First-principles data

At the ωB97M-V//ωB97X-D3(BJ) level, the gas-phase protolysis Cu(hfac)(cod) + HI → Cu(cod)I + Hhfac (Hhfac: hexafluoroacetylacetone (enol), cod: 1,5-cyclooctadiene, hfac: hexafluoroacetylacetonate) shows an Eckart κ(T) for the highest transition state at T = 100 °C of 1, an Eckart κ(T) for the highest transition state at T = 200 °C of 1, an Eckart κ(T) for the highest transition state at T = 300 °C of 1 and an Eckart κ(T) for the highest transition state at T = 400 °C of 1.
At the ωB97M-V//ωB97X-D3(BJ) (ωB97X-V for some structures) level, the gas-phase ligand exchange WF6 + Ga(CH3)3 → W(CH3)F5 + Ga(CH3)2F shows an Eckart κ(T) for the highest transition state at T = 100 °C of 1, an Eckart κ(T) for the highest transition state at T = 200 °C of 1, an Eckart κ(T) for the highest transition state at T = 300 °C of 1 and an Eckart κ(T) for the highest transition state at T = 400 °C of 1.
At the ωB97M-V//ωB97X-D3(BJ) level, the gas-phase reaction Hf(MeCp)2(CH3)2 + Si(OH)2(OSiH3)2 → Hf(OSi(OH)(OSiH3)2)(MeCp)2(CH3) + CH4 (second reactant: a molecular model of a geminal silanol; surface modeled: silica) shows an Eckart κ(T) for the highest transition state at T = 100 °C of 1, an Eckart κ(T) for the highest transition state at T = 200 °C of 1, an Eckart κ(T) for the highest transition state at T = 300 °C of 1 and an Eckart κ(T) for the highest transition state at T = 400 °C of 1.
At the ωB97M-V//ωB97X-D3(BJ) level, the gas-phase addition Mo((CH3)3CN)2(N(CH3)2)2 + N2H4 → Mo((CH3)3CNH)((CH3)3CN)(N(CH3)2)2(NH2NH) shows an Eckart κ(T) for the highest transition state at T = 100 °C of 7.5, an Eckart κ(T) for the highest transition state at T = 200 °C of 3.1, an Eckart κ(T) for the highest transition state at T = 300 °C of 2.1 and an Eckart κ(T) for the highest transition state at T = 400 °C of 1.7.
According to ωB97M-V//ωB97X-D3(BJ), the gas-phase silylation NbBr5 + SiHCl3 → Nb(SiCl3)Br4 + HBr has an Eckart κ(T) for the highest transition state at T = 100 °C of 1, an Eckart κ(T) for the highest transition state at T = 200 °C of 1, an Eckart κ(T) for the highest transition state at T = 300 °C of 1 and an Eckart κ(T) for the highest transition state at T = 400 °C of 1.
According to ωB97M-V//ωB97X-D3(BJ), the gas-phase ligand-exchange reaction In(CH3)3 + BBr3 → In(CH3)2Br + BBr2CH3 has an Eckart κ(T) for the highest transition state at T = 100 °C of 1.1, an Eckart κ(T) for the highest transition state at T = 200 °C of 1, an Eckart κ(T) for the highest transition state at T = 300 °C of 1 and an Eckart κ(T) for the highest transition state at T = 400 °C of 1.
At the ωB97M-V//ωB97X-D3(BJ) level, the gas-phase protolysis SiBr2(OCH3)2 + CH3OH → SiBr(OCH3)3 + HBr shows an Eckart κ(T) for the highest transition state at T = 100 °C of 1, an Eckart κ(T) for the highest transition state at T = 200 °C of 1, an Eckart κ(T) for the highest transition state at T = 300 °C of 1 and an Eckart κ(T) for the highest transition state at T = 400 °C of 1.
At the ωB97M-V//ωB97X-D3(BJ) level, the protonolysis reaction B(CH3)3(g) + PH3(g) → CH3B(CH3)PH2(g) + CH4(g) shows an Eckart κ(T) for the highest transition state at T = 100 °C of 2.1, an Eckart κ(T) for the highest transition state at T = 200 °C of 1.5, an Eckart κ(T) for the highest transition state at T = 300 °C of 1.3 and an Eckart κ(T) for the highest transition state at T = 400 °C of 1.2.